Computed values

the reaction AlH* → Al* + H* on Ni(111) was studied in harmonic transition-state theory on optB88-vdW//rev-vdW-DF2 (remark: the same calculation in rev-vdW-DF2 missed its lab check on barriers; the saddle is mainly another motion than the bond's breaking), where its log10 kf(200 °C) in s⁻¹ equals 5.2, its log10 kf(300 °C) in s⁻¹ equals 6.5, its log10 kf(400 °C) in s⁻¹ equals 7.5 and its log₁₀(k_−1/s⁻¹), reverse step, per site with θ = 1 for each reacting adsorbate, T = 300 °C equals 6.3. Within G0W0@ωB97X-D3(BJ)//ωB97X-D3(BJ), gaseous AlMe2(OH2) (name: aquadimethylaluminium) (remark: not checked against measurements) is found to have an electron binding energy of occupied level 1, numbered downward from the highest with degenerate levels taken together of 6.3 eV, an electron binding energy of occupied level 2, numbered downward from the highest with degenerate levels taken together of 9.4 eV, an electron binding energy of occupied level 3, numbered downward from the highest with degenerate levels taken together of 9.7 eV, an electron binding energy of occupied level 4, numbered downward from the highest with degenerate levels taken together of 11.3 eV, an electron binding energy of occupied level 5, numbered downward from the highest with degenerate levels taken together of 11.8 eV and an electron binding energy of occupied level 6, numbered downward from the highest with degenerate levels taken together of 13.2 eV. A Zn atom (bonded to 4 O; 3.86 Å from the defect) at interstitial H (charge -1; as a hydroxyl; nearest metals Ga at 2.2 Å, Ga at 2.5 Å, Zn at 2.6 Å, Zn at 2.6 Å and Zn at 2.9 Å) in amorphous gallium zinc oxide with an atomic Ga:Zn ratio of 1:5 was studied in LAK on r²SCAN geometries (remark: such values missed their lab check; a learned potential made the glass; it may ionize in a larger cell; metals trap two of the electrons, and in HSE06 such forms are almost never as stable as charge +1), where its ⁶⁷Zn quadrupolar coupling constant C_Q equals 23.3 MHz. a bilayer of GaSe-type Ga2SSe (S-Ga-Ga-Se from the bottom) on HfS2 in AbC BccB stacking (sites lettered from the bottom, anions in capitals, strained to a common lattice) was studied in DFT-LDA (remark: not checked against measurements), where its energy relative to AbC AbbA stacking equals 19.99 meV per unit cell, its vertical distance between the nearest atomic planes of adjacent layers equals 3.006 Å, its change in electrostatic potential from the bottom vacuum to the top vacuum equals 232.6 mV, its interlayer shear mode of rigid layers equals 11.7 1/cm and its LB mode frequency (rigid-layer approximation) equals 29.4 1/cm. Within HSE06 on r²SCAN geometries, Pb-substituted InGaZnO4 (R3m, 11.1% of the In sublattice, 1.4×10²¹ cm⁻³) (non-SOC calculation, crystal with distinct Ga and Zn layers, ordered array of charge-neutral dopants, undoped lattice constants from r2SCAN) (remark: not checked against measurements) is found to have a mean energy of the minority-spin Pb s level in the conduction band (above the valence band edge) of 3.15 eV, a bottom of the minority-spin Pb s level in the conduction band (above the valence band edge) of 3.01 eV, a top of the minority-spin Pb s level in the conduction band (above the valence band edge) of 3.29 eV, a filling of the minority-spin Pb s level in the conduction band of 0.0 % and a share on Pb of the minority-spin Pb s level in the conduction band of 34 %. A Zn atom (bonded to 4 O and 1 H; to 5 O without the defect; 1.94 Å from the defect) at an O vacancy holding one H (charge -1; as H on metal; the missing O was bonded to 2 In and 2 Zn; nearest metals In at 1.9 Å, Zn at 2.1 Å, Zn at 2.1 Å, In at 2.2 Å and Zn at 3.5 Å) in amorphous indium zinc oxide with an atomic In:Zn ratio of 1:2 was studied in LAK on r²SCAN geometries (remark: such values missed their lab check; a learned potential made the glass; it may ionize in a larger cell; metals trap two of the electrons, and in HSE06 such forms are almost never as stable as charge +1), where its ⁶⁷Zn quadrupolar coupling constant C_Q equals 21.5 MHz. gaseous PF4 (name: phosphorus tetrafluoride) was studied in binary-encounter-Bethe (BEB) theory on G0W0 levels//ωB97X-D3(BJ) (remark: not checked against measurements), where its total ionisation cross section σ_ion for 100 eV electrons equals 7.02 Å², its total ionisation cross section σ_ion for 200 eV electrons equals 6.50 Å², its total ionisation cross section σ_ion for 500 eV electrons equals 4.33 Å² and its total ionisation cross section σ_ion for 1000 eV electrons equals 2.76 Å². acidic H3O⁺-promoted hydrolysis of Ge(GeH3)2(OH)-GeH3 in water breaking the Ge-Ge bond (cluster model of Ge) (microsolvated by 3 additional H2O, c(etchant) = 1 mol/L, direct path without an adduct) was studied in ωB97M-V/SMD//B3LYP-D4 (remark: this method missed its lab check; probably too high, as the hydronium must stay beside the bond; ωB97M-V's barriers for Ge and SiGe are far above those from measured etch rates), where its effective activation Gibbs energy at 25 °C (maximum rise above the lowest preceding minimum, reactants included) equals 163.7 kJ mol⁻¹, its log10(k_Eyring/s⁻¹) per bond at 25 °C with 1 mol/L etchant equals -15.9 and its base-10 logarithm of the second-order rate constant per bond in L/(mol·s) from the Eyring equation at 25 °C and infinite dilution equals -15.9. an H interstitial near the HfO2/GaN(0001) interface (z = 1.0 Å into the a-HfO2 from interface 1, GaN Ga face (0001) against amorphous HfO2, coordination 1 O (q = +1) and 2 Hf (q = -1)) was studied in r²SCAN (remark: one site in one model; a metastable level in HSE06; the H stays a proton, with its electrons on the stack's own atoms; not converged with the cell's size; the same calculation in HSE06 missed its lab check), where its Fermi level position above the GaN VBM where the stable charge state changes between 0 and -1 equals 0.77 eV. one Ru adatom on 0.25 ML Cl/Cu(111) was studied in r²SCAN+rVV10 (remark: the adatom is metastable, as it's lower once it enters or rearranges the surface; the added element's arrangement is assumed), where its distance to the closest Cl atom at the energetically most favorable site equals 2.30 Å, its zad − z_top(clean) at the lowest-energy site equals 0.10 Å, its Bader charge at the preferred adsorption site equals 0.50 e and its Hirshfeld spin moment (absolute value) of the adsorbed atom at its global-minimum adsorption site equals 1.96 Bohr magnetons. Within RPBE, Zr segregated at the Σ5 (310)[001] symmetric tilt grain boundary in fcc Rh (one solute per 0.91 nm² of boundary area) (remark: only its sign in r2SCAN was checked against measurements) is found to have a change in Griffith work of interfacial separation per solute atom (Rice-Wang, negative if embrittling), solute at the energetically preferred site on either fracture surface of 0.48 eV. Within ωB97M-V//ωB97X-D3(BJ), the gas-phase dissociative ionization e⁻ + Pt(CO)3(CNMe) → Pt(CO)3⁺ + CNMe + 2 e⁻ (CNMe: methyl isocyanide) (remark: not checked against measurements; far from the other functionals) is found to have a thermochemical threshold Eth(0 K) of 9.18 eV. A surface Hf atom (bonded to 7 O, and to N of the adsorbate; 1.9 Å below the adsorbate-free surface's top heavy atom) beside reacted W(NtBu)2(NMe2)2 (turned into C12H31N4OW (with OH from the slab, on Hf and O)) on hydroxylated monoclinic HfO2(-111) surface (2.3 terminal OH/nm², 2.3 bridging OH/nm²) (surface coverage 0.57 nm⁻²) was studied in r²SCAN+rVV10 (remark: other products may be lower), where its shortest Hf–O bond length equals 2.02 Å, its longest Hf–O bond equals 2.77 Å and its interatomic distance of the Hf-N bond (substrate to adsorbate) equals 2.43 Å. An O atom (bonded to 2 Ga and 2 Zn; 3.08 Å from the defect) at an O vacancy holding one H (charge +1; as H on metal; the missing O was bonded to 4 Zn; nearest metals Zn at 1.7 Å, Zn at 1.9 Å, Zn at 2.1 Å, Zn at 2.4 Å and Zn at 3.4 Å) in amorphous gallium zinc oxide with an atomic Ga:Zn ratio of 1:2 was studied in r²SCAN (remark: such values missed their lab check; a learned potential made the glass), where its ¹⁷O NMR quadrupolar coupling parameter C_Q equals 2.07 MHz and its asymmetry ηQ of the quadrupole coupling tensor equals 0.85. Sc adatom on free-standing 1L 1H-WS2 with one top-face S atom exchanged for O (adsorbed from above, 81-atom sheet supercell) was studied in r²SCAN+rVV10, where its E_HOMO vs. vacuum level on the side with the atom equals -3.91 eV and its absolute LUMO level on the vacuum scale, atom side equals -3.54 eV. A Zn atom (with a share of the trapped electrons; neighbours O at 1.96 and 1.97 Å; nearest metal Zn at 2.42 Å; 1.66 Å from the defect) at an O vacancy with one H 4.2 Å away (charge -1; as H on metal; the missing O was bonded to 4 Zn; the metals nearest to the vacant site are Zn at 1.5 Å, Zn at 1.7 Å, In at 2.1 Å, Zn at 2.7 Å and Zn at 3.3 Å) in amorphous In-Ga-Zn oxide (In:Ga:Zn = 1:1:4) was studied in LAK on r²SCAN geometries (remark: such values missed their lab check; a learned potential made the glass; it may ionize in a larger cell; metals trap two of the electrons, and in HSE06 such forms are almost never as stable as charge +1), where its ⁶⁷Zn quadrupolar coupling constant C_Q equals 38.8 MHz and its asymmetry ηQ of the quadrupole coupling tensor equals 0.33. One H2 molecule in non-crystalline ZrSiO4 (at rest in the lowest-energy site of one cell, centered 2.52 Å from the nearest atom of the pristine glass, shortest contact H–O 2.34 Å) was studied in r²SCAN+rVV10 (remark: a learned potential made the glass), where its q_Bader(molecule) equals 0.01 e, its bond length of the molecule equals 0.752 Å, its largest shift in position of a host atom equals 0.07 Å and its strain energy stored in the glass equals 0.03 eV. One H2O molecule in amorphous MgSiO3 (at one cell's bottleneck, centred 1.51 Å from the nearest atom of the undisturbed glass, closest contact H to O 1.69 Å) was studied in transition-state theory on r²SCAN+rVV10 (remark: not checked against measurements; a learned potential made the glass; may hold only below about 10^-10 Pa; for the intact gas, which may also react with the glass; the gas reacts beyond the saddle; one of the path's saddles is unconfirmed, so the barrier may be too low; a lower path may be missing; the top is approximate, as no saddle converged; uncertain by an order of magnitude or more; a real film may be far more permeable), where its decadic logarithm of the gas permeability coefficient in mol·m⁻¹·s⁻¹·Pa⁻¹ for that cell at infinite dilution and 25 °C equals -43.3. Within HSE06-D3(BJ)//r²SCAN+rVV10, the reaction Zr(HCOO)4* → Zr(HCOO)4(g) at the added Zr atom (originally bonded to 6 F) on β-ZrF4(100) slab with one ZrF4 unit added (simulation cell with a 1.54 nm² cross-section parallel to the surface) (remark: not checked against measurements) is found to have a desorption energy (E_des) of the etch product of 3.36 eV. An O atom (neighbours Ga at 1.82 Å (which has 4 O), In at 2.13 Å (6 O), In at 2.31 Å (5 O); 2.36 Å from the defect) at an O vacancy (charge 0; the missing O was bonded to 2 Ga and 1 Zn; nearest metals Ga at 1.4 Å, Ga at 1.5 Å, Zn at 2.1 Å, Ga at 2.8 Å and Ga at 3.7 Å) in amorphous mixed oxide of indium, gallium and zinc in the atomic proportions 2:1:1 (spectrum broadened by 1 eV, photon energies calibrated using the experimental ZnO peak) was studied in LAK with a full core hole on r²SCAN geometries (remark: such values missed their lab check; a learned potential made the glass), where its O K-edge XANES onset energy at σ = 0.25 Mb equals 531.96 eV, its spectral centroid Ec of the oxygen K-edge absorption in the range 528 to 548 eV equals 538.36 eV and its energy position E_max of the only O K-edge XAS maximum equals 534.4 eV. the SnSSe/ZrS2 heterobilayer (SnSSe on top, ordered S-Sn-Se from the bottom) under interlayer sliding from AbC AbC to AbC BcA stacking (site order bottom to top, uppercase = anion, coherently strained layers) was studied in DFT-LDA (remark: not checked against measurements), where its in-plane lattice parameter a equals 3.650 Å, its change in the electrostatic potential step (top vacuum minus bottom vacuum) equals -13.8 mV, its out-of-plane 2D switchable polarisation (magnitude of ΔPz/2) equals 0.061 pC/m, its sliding activation energy out of AbC AbC stacking equals 32.20 meV per unit cell, its interlayer sliding barrier per area (AbC AbC start) equals 2.791 meV Å⁻² and its sliding barrier out of AbC BcA stacking equals 3.82 meV per unit cell. N on O's site near the interface of amorphous SiO2 on amorphous InGaZnO4 (3.0 Å into the amorphous InGaZnO4 from interface 1) was studied in TASK (remark: one site in one model; a metastable level in HSE06; the glass itself may hold the carrier; includes a wider rearrangement of the stack; an unsure charge correction; the same calculation in HSE06 missed its lab check), where its E(+5/+4) − EV, with EV of amorphous InGaZnO4 equals 2.46 eV. Within r²SCAN+rVV10, N2H4 on GaN(0001), top Ga atoms three-quarters NH2-terminated and one-quarter NH3-terminated (not dissociated, surface concentration 0.95E14 cm-2) (remark: the slab has an unscreened polarization field) is found to have a deformation energy of the substrate of 0.04 eV, an adsorbate deformation energy of 0.00 eV, an adsorbate-surface interaction energy relative to the deformed fragments of -0.46 eV, a nonlocal dispersion component of E_ads of -0.14 eV, a ΔZPE of adsorption of 0.04 eV and a largest harmonic wavenumber of the adsorbed species of 3536 1/cm. Within RPBE ΔSCF on r²SCAN+rVV10 geometries, a surface Co atom (bonded to 9 Co, and to C and O of the adsorbate; 0.1 Å above the adsorbate-free surface's top heavy atom) beside intact adsorbed butanal on pristine Co(0001) (surface coverage 1.19 nm⁻²) (remark: its lab check passed, but had no case like this; its calibration, in a metal, may not carry over; about the mean of a spin-split line) is found to have a Co 2p3/2 core-level binding energy (CLBE, Fermi-level reference, aligned to one measured peak) of 778.29 eV.